a-In–Ga–Zn–O with cation ratio In:Ga:Zn = 1:3:6, O atom (bonded to 1 Ga and 3 Zn; 2.85 Å from the defect) at an O vacancy (charge 0; the missing O was bonded to 2 Ga and 2 Zn; nearest metals Ga at 1.4 Å, Ga at 1.6 Å, Zn at 2.1 Å, Zn at 2.5 Å and Zn at 3.3 Å) by r²SCAN (remark: such values missed their lab check; a learned potential made the glass) => C_Q(¹⁷O) -1.64 MHz, η_Q 0.76
gaseous ZrPhCl3⁺, doublet, cation of: trichloro(phenyl)zirconium by ωB97X-D3(BJ) => distance between the central Zr atom and a coordinating C atom 2.354 Å, distance between the central Zr atom and a coordinating Cl atom 2.282 Å, θ_min(C–Zr–Cl) 105 °, largest C–Zr–Cl bond angle 106 °, smallest ∠(Cl–Zr–Cl) 113 °, largest angle subtended at Zr by two Cl atoms 114 °
gas-phase dissociative ionization e⁻ + AlMe3(PH3) → AlMe2(PH3) + CH3⁺ + 2 e⁻ by r2SCAN-D4//ωB97X-D3(BJ) (remark: not checked against measurements) => 0 K thermochemical limit for the reaction 13.33 eV
InP, point defect V_P, charge +2, spin 1/2, about C3v symmetry, nucleus: In with 4 P at 2.55 to 2.59 Å, 3.98 Å from the atom with the most spin, mean of 6 alike by r2SCAN on HSE06 geometries (remark: this charge is never the stable one) => ∫(ρ↑ − ρ↓) dV over the atom's Voronoi cell 0.005 electrons
bare Co(0001) slab, reaction Ru(tmm)(CO)3 → C7H5O3Ru* + H* (by C-H scission; Ru(tmm)(CO)3 = tricarbonyl(trimethylenemethane)ruthenium) at a full inhibitor layer of acetylacetone (enol) (bound by Hacac → C5H7O2* + ½ H2; 2.7 per nm²), less one molecule per cell,, 1.47 nm² cell by r2SCAN+rVV10 (remark: not checked against measurements; an unconfirmed saddle; the inhibitors move aside, over an unknown barrier) => transition-state energy referenced to the reactants at infinite separation -1.37 eV, activation barrier from the adsorbed state 0.68 eV, ΔE_TS, inhibited minus uninhibited surface, each at its best site 1.02 eV
AlMe2Cl adsorbed on hydroxylated monoclinic ZrO2(001), with 7.5 bridging OH per nm², coverage 0.93 per nm², intact by r2SCAN+rVV10 (remark: not checked against measurements; counts from the monomer, though the vapour can be largely dimers) => binding energy to the surface (negative if bound) -2.22 eV
Ir(CH₂CHCH)(CO)₃* fragmentation step giving Ir(CO)₃* + CH₂CHCH* on an Ir(211) slab by RPBE//rev-vdW-DF2 (remark: this method puts whole depositions too far uphill) => Δ_rE for separately adsorbed species -1.66 eV
amorphous In-Ga-Zn oxide (In:Ga:Zn = 1:1:2), O atom (bonded to 2 Ga and 1 Zn; 2.87 Å from the defect) at an O vacancy holding one H (charge +1; as H on metal; the missing O was bonded to 2 Ga and 1 Zn; nearest metals Ga at 1.8 Å, Ga at 2.1 Å, Ga at 3.2 Å, Zn at 3.4 Å and Zn at 3.4 Å) by LAK on r2SCAN geometries (remark: such values missed their lab check; a learned potential made the glass; includes a lasting rearrangement of the glass) => C_Q(¹⁷O) -4.30 MHz
originally adsorbate-free NiSi(010) (space group setting Pnma, shortest cell edge b) after an uptake of 14.2 Cl atoms/nm², 1.13 nm² cell by r2SCAN+rVV10 (remark: a rebuilt layer, which a real surface needn't reach; the starting surface has a lower form) => mean QTAIM (Bader) atomic charge in the starting surface, surface Si subsequently bonded to 1 added Cl 0.29 e, mean QTAIM (Bader) atomic charge of surface Si in the modified surface, 1 added Cl attached 0.99 e, average length of intact back bonds to Ni and Si before modification, for surface Si that bonds to 1 added Cl 2.378 Å, average length of intact back bonds to Ni and Si after modification, for surface Si bonded to 1 added Cl 2.398 Å
surface reaction CH₃CHNCH₃_ads → CH₃CNCH₃_ads + H_ads on IrAl(110), Al/Ir termination by r2SCAN+rVV10//rev-vdW-DF2 (remark: not checked against measurements) => Δ_rE for separately adsorbed species -0.71 eV
ligand redistribution CoCl₂(g) + BH₃(g) → CoHCl(g) + BH₂Cl(g) by collision-limit rate theory on ωB97M-V//ωB97X-D3(BJ) (remark: not checked against measurements; no saddle was found, and the real rate may be far lower) => log₁₀ of an upper limit to the reaction efficiency per collision at 100 °C in the high-pressure limit -7.1, log₁₀ of an upper limit to the reaction efficiency per collision at 200 °C in the high-pressure limit -5.4, log₁₀ of an upper limit to the reaction efficiency per collision at 300 °C in the high-pressure limit -4.2, log₁₀ of an upper limit to the reaction efficiency per collision at 400 °C in the high-pressure limit -3.4
free-standing (-111) slab of monoclinic (P21/c) HfO₂ with 6 cation layers, bare, doped with 1 Y for Hf and 1 interstitial H per 44 Å² cell, dopants in the second cation layer by PBEsol on r2SCAN+rVV10 geometries (remark: not checked against measurements) => solution energy (taking up bixbyite Y2O3 and H2O and giving off monoclinic HfO2) 0.145 eV per Y, doping-induced change in the vacuum level difference (dopant-side surface minus opposite surface) 0.06 eV
Si–O bond cleavage in Si(CH₃)₃-OSi(OH)₃ (silylated oxide or low-k film cluster model) by OH⁻ in aqueous solution, 3 further explicit waters, etchant at 1 mol/L, associative path by ωB97M-V/C-PCM//B3LYP-D4 (remark: this method missed its lab check; the change with temperature is unreliable) => common logarithm of the transition-state theory (TST) rate per bond per second in 1 molar etchant at 80 °C 0.9
gas-phase reaction GeH3(vinyl) → GeH3 + vinyl by ωB97M-V//PBE0-D3(BJ) in PySCF (remark: not checked against measurements) => bond dissociation enthalpy at 298 K 359.1 kJ/mol
a shorted capacitor of wurtzite AlN (0001) between Ni(110) electrodes, 8 cation planes thick, fcc Ni strained to fit the film, abrupt single-domain model, planes counted from the interface that the polarization points away from by r2SCAN+rVV10 (remark: not checked against measurements) => mean QTAIM charge of the cations in cation plane 7 2.40 e, mean QTAIM charge of the cations in cation plane 8 2.28 e
Si(100)-(2×1), with one H on each dimer atom, C atom (in C4F5; bonded to 2 F and C; 3.4 Å above the adsorbate-free surface's top heavy atom) of reacted hexafluorobutadiene (split into C4F5 (on Si) and F (on Si)), coverage 0.85 per nm² by r2SCAN ΔSCF on r2SCAN+rVV10 geometries (remark: not checked against measurements; other products may be lower) => initial-state C 1s CLS vs. C with 2 F and one C as nearest neighbors in C₄F₆ vapor -0.73 eV
ZnO (wurtzite), Mg content 8.33% of cation sites, stress-free, one quasi-random Zn44Mg4O48 cell by r2SCAN+rVV10 (remark: this method missed its lab check) => optical dielectric constant normal to the c-axis 4.16, ε∞ (E ∥ c) 4.23
GaN, (P_N + P_N) complex, in its lowest form at each charge by HSE06 (remark: not checked against measurements) => (+2/0) charge transition level above the VBM at -1.5% hydrostatic volume change 0.854 eV, (+2/0) charge transition level above the VBM at +1.5% hydrostatic volume change 0.820 eV, (+2/0) charge transition level above the VBM at -2% biaxial strain in the (001) plane 0.940 eV, (+2/0) charge transition level above the VBM at +2% biaxial strain in the (001) plane 0.628 eV, (+2/0) charge transition level above the VBM at -1% strain under uniaxial stress along [100], most favorable defect orientation 0.895 eV, (+2/0) charge transition level above the VBM at +1% strain under uniaxial stress along [100], most favorable defect orientation 0.823 eV
H₂PO₂⁻ binding to [In(H₂O)₆]³⁺ in water (giving [In(H₂PO₂)(H₂O)₅]²⁺ + H₂O), ligand, in any protonation state: hypophosphite by ωB97M-V/SMD//B3LYP-D4 with 12 explicit outer waters plus a DLPNO-CCSD(T) correction found without them (remark: the same calculation in ωB97M-V/SMD missed its lab check; the method's mean absolute error on like measurements is 2.3 log units) => log10 of the complex formation constant at 25 °C 5.2
cubic RuAl in Pm-3m, No. 221, Ar bound to the Al vacancy, Ar next to 7 Al and 7 Ru, one Ru atom moved from its own site to a site of Al by PBEsol on rescaled r2SCAN geometries (remark: not checked against measurements; the small cell strains the interstitial, raising its energy; the lone vacancy reconstructs, with one Ru atom moved from its own site to a site of Al) => binding energy of interstitial argon to the vacancy excluding ZPE (positive for attraction) 5.80 eV, trapping energy of interstitial argon at the vacancy (positive if trapping is favourable, including r2SCAN zero-point energy) 5.82 eV
AlN, point defect C_Al, charge -1, Cs symmetry, atom: the defect's C, with 3 N and 2 Al as neighbours by HSE06 at r2SCAN's lattice => Einstein frequency along the stiffest axis (all other atoms fixed) 719 cm-1
single gas-phase pair of neutral H and Mg atoms, lowest electronic state found, head-on collision, by centre-of-mass energy by scalar-relativistic MP2 (remark: not checked against measurements) => minimum internuclear distance at a collision energy of 1 eV 1.205 Å, minimum internuclear distance at a collision energy of 3 eV 1.083 Å, minimum internuclear distance at a collision energy of 10 eV 0.862 Å, minimum internuclear distance at a collision energy of 30 eV 0.594 Å, minimum internuclear distance at a collision energy of 100 eV 0.3437 Å, minimum internuclear distance at a collision energy of 300 eV 0.2044 Å
a-InGaZnO₄ (cooling rate 3 K/ps), O atom (neighbours In at 2.05 Å (which has 6 O), In at 2.06 Å (6 O), In at 2.34 Å (6 O)), defect-free, quenched sample 4, 1 eV broadening, energy scale calibrated to ZnO's measured peak by LAK with a full core hole on r2SCAN geometries (remark: such values missed their lab check; a learned potential made the glass) => O K-edge absorption threshold (taken at a cross-section of 0.25 Mb) 531.23 eV, center of gravity of the O K-edge absorption from 528 to 548 eV 538.07 eV, O K-edge XAS peak position (1st of 3 peaks) 532.8 eV, energy of the 2nd of 3 peaks in the O K-edge XANES 536.4 eV, O K-edge XANES peak position (peak 3 of 3) 541.9 eV
bare W(110) slab, reaction MoCl5 → MoCl4* + Cl* at a full inhibitor layer of 1,2,4-triazole (bound by triazole → C2H3N3*; 2.7 per nm²), 1.48 nm² cell, gas at 10 Pa by transition-state theory on r2SCAN+rVV10 (remark: not checked against measurements; an unconfirmed saddle; the inhibitors move aside, over an unknown barrier; with estimated vibrations) => log10 of the site-normalised net rate (s⁻¹) at 250 °C, parallel reactions not considered 4.1, log10 of the site-normalised net rate (s⁻¹) at 400 °C, parallel reactions not considered 4.1, log10 of the site-normalised net rate (s⁻¹) at 550 °C, parallel reactions not considered 4.0
bare rutile TiO2(110), ordered monolayer of the thiol C18H38S (R-SH → RS* + H*, R = octadecyl, H* on a surface anion), 2.61 molecules per nm², 1 per cell by rev-vdW-DF2 (remark: this kind of calculation missed its lab check; sensitive to the slab's thickness; such tilts were far too large) => θ_tilt of the chains (vs surface normal) 63 °
a-HfO₂ with an OH site density of 6.7 sites/nm², reaction OH* + BuPO3H2 → O2P(OH)Bu* + H2O (BuPO3H2 = butylphosphonic acid), 1.19 nm² cell, gas at 10 Pa by transition-state theory on HSE06-D3(BJ)//r2SCAN+rVV10 (remark: not checked against measurements; one patch of a glass that a learned potential made; with estimated vibrations) => Arrhenius desorption energy E_des of the gaseous product, T = 250 °C 0.45 eV, log10 of the desorption rate constant of the gaseous product in s⁻¹ at 250 °C 12.7
a-SiO₂ with an OH site density of 4.1 sites/nm², reaction O-[C4H12NSi]* + Ta(NMe2)5 → O-Ta(NMe2)4* + [C4H12NSi]NMe2 (Ta(NMe2)5 = pentakis(dimethylamido)tantalum) at a full inhibitor layer of bis(dimethylamino)dimethylsilane (bound by SiMe2(NMe2)2 + H* → SiC4H12N* + C2H7N; 2.1 per nm²), less one molecule per cell,, 1.45 nm² cell, gas at 10 Pa by transition-state theory on rev-vdW-DF2//r2SCAN+rVV10 (remark: not checked against measurements; from a constrained structure, not a true saddle; one patch of a glass that a learned potential made; the reference layer relaxed to a lower form; the slab has a lower form; with estimated vibrations) => common logarithm of the forward reaction rate coefficient (per second, from the adsorbed state) at 250 °C -4.2
free-standing (100) slab of monoclinic (P21/c) Hf₀.₅Zr₀.₅O₂ with 6 cation layers, Hf and Zr in alternate planes, at +3% biaxial strain, bare by HSE06 on r2SCAN+rVV10 geometries (remark: not checked against measurements; the k-mesh can miss a band edge) => E_vac − E_CBM(bulk) averaged over both faces 3.39 eV
gaseous Co(MeCp)2, name: bis(methylcyclopentadienyl)cobalt by ωB97M-V//ωB97X-D3(BJ) => Co 3d AO contribution to the excess-electron MO (optimized anion) 89 %, C 2p AO contribution to the excess-electron MO (optimized anion) 9 %, root-mean-square radius of the excess electron's orbital at the optimized anion geometry 1.1 Å
gas-phase dissociative ionization e⁻ + SiMe2(NiPr2) → SiMe(NiPr2)⁺ + CH3 + 2 e⁻ by r2SCAN-D4//ωB97X-D3(BJ) (remark: not checked against measurements) => 0 K thermochemical limit for the reaction 9.05 eV
amorphous In-Zn oxide (In:Zn = 1:2), O atom (bonded to 1 In and 3 Zn; 3.72 Å from the defect) at an O vacancy (charge +2; the missing O was bonded to 1 In and 3 Zn; nearest metals Zn at 2.0 Å, Zn at 2.2 Å, In at 2.4 Å, Zn at 2.7 Å and Zn at 3.3 Å) by r²SCAN (remark: such values missed their lab check; a learned potential made the glass; includes a lasting rearrangement of the glass) => C_Q(¹⁷O) -2.22 MHz, η_Q 0.83
BaTiO₃ (perovskite, 8 f.u. cell, 7 Ca in place of Ba), one quasi-random cell, stress-free, space group Pm, pseudocubic axes a ≤ b ≤ c by PBEsol on r2SCAN+rVV10 geometries (remark: this method missed its lab check) => clamped-ion permittivity ε_∞,a 6.06, ε_∞ along b 5.71, optical permittivity ε_∞ along c 5.79